a Si dangling bond (backed by two C and one N) with added NH2 near the interface of nitrided SiO2 on 4H-SiC(11-20) (0.7 Å into the 4H-SiC from interface 1) was studied in hybrid DFT (HSE06) (remark: one site in one model; the site was built around H, so may be tight; a lower structure may be missing; its depth differs with its charge; not checked against measurements), where its E_bind (>0 = bound) relative to free NH2•, charge 0 before and after equals 4.47 eV, its binding energy (positive if bound) relative to a free NH2 radical (Fermi level at the VBM of 4H-SiC) equals 3.08 eV, its binding energy (positive if bound) relative to a free NH2 radical (Fermi level at mid-gap of 4H-SiC) equals 4.47 eV and its binding energy (positive if bound) relative to a free NH2 radical (Fermi level at the CBM of 4H-SiC) equals 4.09 eV.
Within HISS, a near-interface Si dangling bond (3 × N back bonds) with NH2 added, Si3N4 on polar GaN faces (1.0 Å into amorphous Si3N4 from interface 2 (N face, (000-1), of GaN)) (remark: one site in one model; the site was built around H, so may be tight; a lower structure may be missing; not checked against measurements) is found to have an E_bind (>0 = bound) relative to free NH2•, charge 0 before and after of 4.43 eV, a NH2 binding energy vs. the free radical, positive when bound, E_F at GaN mid-gap of 3.10 eV and an E_b(NH2) relative to the isolated NH2 radical, E_b > 0 if bound, E_F = E_C of GaN of 4.17 eV.